We ran optB88-vdW on rev-vdW-DF2 geometries on an ordered monolayer of the amine C6H7N (R-NH2 → RNH2*, R = phenyl) on bare GaN(10-10) surface (packing density 2.43 molecules/nm², 2 per supercell) (remark: not checked against measurements; protons moved, so the layer isn't quite the equation's product) and found that its reaction energy per molecule relative to the uncoated surface and gas-phase molecules (negative = favorable) is -2.68 eV.